Computed values

Compound, Symmetry, Case, Theory, Remark, Result
SnGe₂Si₂, Imm2, -, r2SCANh, -, calculated maximum gap around the Fermi energy 0.648 eV; calculated energy separation between the highest filled and lowest empty states 0.648 eV
Ti4MoC4, I4/m, "(001) surface, 6.5 Å film", r²SCAN, -, surface energy γ 1.8 J/m²
Au₃SnSb₂, I4/mmm, -, LDA, -, average DOS within approximately ±0.4 eV of the Fermi level 0.427 states/eV per atom
Mg₃IrAu₂, P4/mmm, "In at the Mg position (next to 4 Au, 4 Ir and 6 Mg), 1 in 12", PBEsol, "doubtful: the k-mesh, or the interpolation on it, may be too coarse", average DOS within approximately ±0.4 eV of the Fermi level 0.278 states/eV per atom
BaLa3, P4/mmm, -, r²SCAN, -, average DOS within approximately ±0.2 eV of the Fermi level 1.541 states/eV per atom; Fermi-surface average of vF 2.909 10⁵ m/s
Zn₄SSeTe₂, I-4, "neutral Te vacancy (site 1 of 2), 32-atom cell", PBEsol, -, calculated maximum gap around the Fermi energy 1.502 eV; calculated energy separation between the highest filled and lowest empty states 1.502 eV
(110) Mg₃ZnIn₂ surface, P4/mmm, 6.7 Å film, r²SCAN, -, work function φ 3.9 eV
Y3TaO7, Cmcm, "Mo substituting for Ta, 1 in 4", r²SCAN, doubtful, maximum spin magnetic moment on a single atom 0.601 μB
VNbO₄, P2/c, "F at the O position (next to 2 Nb and 1 V), 1 in 16", HSE06, -, unit cell dimension a 4.661 Å; b-axis length 5.639 Å; unit-cell parameter c 5.030 Å; ⟨d⟩ from the doped site to its 3 NNs 2.164 Å; ΔV/V (per-atom volumes) 1.854 %
Ni₄Ag₃In₃, P-3m1, "Pb at the In position (11-fold site), 1 in 9", LDA, doubtful: it includes the strain energy of another functional's geometry, substitutional energy 0.4 eV
MgSc₃Au₂, P4/mmm, -, HSE06, doubtful: it includes the strain energy of another functional's geometry, formation enthalpy -0.6 eV/atom
InGeO3, P-31m, "(10-10) surface, 13.9 Å film", PBEsol, -, surface energy γ 1.0 J/m²
heterogenite (HCoO₂), R-3m, "(10-10) surface, 4.1 Å film", PBEsol, -, surface energy γ 1.8 J/m²
Au₄In₅Sn₃, Cm, "Al at the In position (site 3 of 5), 1 in 15", PBEsol, -, substitutional energy 0.0 eV
Cr5Ir4, I4/mmm, -, PBEsol, doubtful: two programs disagree under PBEsol, V/N 13 Å^3/atom
Y6Al2N, Fm-3m, "(111) surface, 5.5 Å film", r2SCAN+SOC, doubtful: it includes the strain energy of another functional's geometry, surface energy γ 1.1 J/m²